{"formula": "Ru monomer on W(110) with a quarter of the first-layer atoms replaced by Au", "xc": "r2SCAN+rVV10", "remark": "the adatom is metastable, as it's lower once it enters or rearranges the surface; the added element's arrangement is assumed", "nearest-neighbor W distance at the lowest-energy site [Å]": 2.41, "adsorption height at the most stable site, measured from the clean surface's topmost atom [Å]": 1.38, "Bader partial charge at the energetically preferred site [e]": -0.52, "adatom local spin magnetic moment, magnitude, by Hirshfeld analysis at the energetically most favorable site [Bohr magnetons]": 0.00}